1. LaPdPt (space group Imma, No. 74): r²SCAN NN Pd–Pd separation 2.75 Å, minimum palladium–platinum bond distance d_min 2.77 Å, minimum lanthanum–platinum bond distance d_min 3.24 Å
2. Zr3ZnC (space group Cmmm, No. 65): r²SCAN minimum zirconium–carbon bond distance d_min 2.27 Å, minimum zirconium–zinc bond distance d_min 2.89 Å
3. C6H6NO6P (space group P21, No. 4): r2SCAN+rVV10 minimum hydrogen–oxygen bond distance d_min 1.01 Å, minimum carbon–hydrogen bond distance d_min 1.08 Å, minimum oxygen–nitrogen bond distance d_min 1.23 Å, NN C–C separation 1.38 Å, minimum carbon–oxygen bond distance d_min 1.39 Å, minimum phosphorus–oxygen bond distance d_min 1.50 Å
4. Ti2Fe2Co2GaAl (space group P-4m2, No. 115): r²SCAN minimum cobalt–aluminum bond distance d_min 2.49 Å, minimum titanium–cobalt bond distance d_min 2.49 Å, minimum titanium–iron bond distance d_min 2.49 Å, minimum iron–gallium bond distance d_min 2.50 Å
5. Hf2V3Pt (space group R-3m): r²SCAN NN V–V separation 2.54 Å, minimum vanadium–platinum bond distance d_min 2.63 Å, minimum hafnium–platinum bond distance d_min 2.98 Å
6. SrPtZn2 (space group Pnma, No. 62): r²SCAN minimum platinum–zinc bond distance d_min 2.60 Å, minimum strontium–platinum bond distance d_min 2.97 Å
7. NiGeTe4 (space group P2/m, No. 10): r2SCAN+rVV10 minimum nickel–tellurium bond distance d_min 2.58 Å, minimum germanium–tellurium bond distance d_min 2.78 Å
8. Sr6Ga3O (space group Cmc21): r²SCAN minimum strontium–oxygen bond distance d_min 2.34 Å, NN Ga–Ga separation 2.55 Å, minimum strontium–gallium bond distance d_min 3.16 Å
9. C34H32N2O4 (space group P-1, No. 2): r2SCAN+rVV10 minimum hydrogen–nitrogen bond distance d_min 1.03 Å, minimum carbon–hydrogen bond distance d_min 1.08 Å, minimum carbon–oxygen bond distance d_min 1.25 Å, NN C–C separation 1.36 Å
10. BaIrBi3 (space group Pmn21, No. 31): r2SCAN+rVV10 minimum iridium–bismuth bond distance d_min 2.65 Å, minimum barium–iridium bond distance d_min 3.39 Å
11. Ti3TaNi12 (space group P4/mmm, No. 123): r²SCAN minimum titanium–nickel bond distance d_min 2.51 Å, NN Ni–Ni separation 2.53 Å, minimum tantalum–nickel bond distance d_min 2.54 Å
12. perovskite dysprosium orthogallate: r²SCAN minimum gallium–oxygen bond distance d_min 1.97 Å, minimum dysprosium–oxygen bond distance d_min 2.24 Å
13. TiNb2Pd (space group F-43m): r²SCAN NN Nb–Nb separation 2.78 Å, minimum titanium–niobium bond distance d_min 2.78 Å, minimum titanium–palladium bond distance d_min 2.78 Å
14. NiRuP6 (space group C2/m, No. 12): r²SCAN NN P–P separation 2.24 Å, minimum nickel–phosphorus bond distance d_min 2.28 Å, minimum ruthenium–phosphorus bond distance d_min 2.31 Å
15. Ba3In2 (space group I4/mmm, No. 139): r²SCAN minimum barium–indium bond distance d_min 3.64 Å
16. Ba2MgZnAs4 (space group I-4m2, No. 119): r2SCAN+rVV10 minimum magnesium–arsenic bond distance d_min 2.60 Å, minimum zinc–arsenic bond distance d_min 2.60 Å, NN As–As separation 2.93 Å, minimum barium–arsenic bond distance d_min 3.34 Å